Computed values

[r2SCAN+rVV10] CrCuBaTe₃ [P2₁/m, monoclinic]: computed Eg^dir = 0.18 eV, computed band-gap energy (incl. SOC) = 0.10 eV